compound & space group & theory & result \\
\hline
WMn₂B & Cmcm, no. 63 & r²SCAN & Fermi-level DOS projected onto W 5d orbitals (per eV per W atom) 0.43; Fermi-level DOS projected onto Mn 3d orbitals (per eV per Mn atom) 0.62; Fermi-level DOS projected onto B 2p orbitals (per eV per B atom) 0.070 \\
magnesium zirconate & Pnma, no. 62 & r²SCAN & C11 340 GPa; C12 104 GPa; C13 113 GPa; C22 304 GPa; C23 102 GPa; C33 293 GPa \\